DFT results

Q: What does HSE06 give for Cr_{Ga} in gallium nitride (neutral, 3 unpaired electrons) (remark: from a small supercell, whose images affect the defect strongly)?
A: The Cr–N distance to the 3 nearest N neighbors is 1.95 angstrom and the distance between Cr and its 4th closest N neighbour is 2.00 angstrom.